Compound	Symmetry	System	Theory	Remark	Result
IrRh5Pt2Al8	Fmmm	-	hybrid DFT (HSE06)	-	electronic density of states near the Fermi level (within about 0.4 eV) 0.207 states/eV per atom; mixing energy relative to Rh3PtAl4 and Ir3PtAl4 in the Pmmm structure -2.745 meV per atom
CdSnSb2	I-42d	-	DFT (r2SCAN)	-	formation enthalpy -0.1 eV/atom
SnGeTe2	Pm	neutral germanium on the tin site (Ge_Sn) (site 2 of 2), 32-atom supercell, elemental reference states	DFT (LDA)	doubtful: it includes the strain energy of another functional's geometry	defect formation enthalpy ΔH_f 0.4 eV
Pd8Zn2Sb	C2/m	-	PET-OMat-S (machine-learned potential)	-	formation enthalpy -0.4 eV/atom
Ba2La2Si3Ge	Cm	-	MS-B86bl	doubtful: it includes the strain energy of another functional's geometry	mixing energy relative to BaLaSi2 and BaLaGe2 in the Cmcm structure 5.829 meV per atom
Hf5NbIn2	I4/mmm	(100) surface, 10.8 Å film	PET-OMAD-S (machine-learned potential)	-	specific surface energy 1.5 J m-2
Sc2RhZn	Fm-3m	neutral rhodium monovacancy (V_Rh), 32-atom supercell, elemental reference states	optB88-vdW	-	defect formation enthalpy ΔH_f 2.8 eV
CoSb2O6	P-31m	(10-11) facet, 9.4 Å slab	DFT (PBEsol)	not the ground state	net magnetization 0.3 μB per atom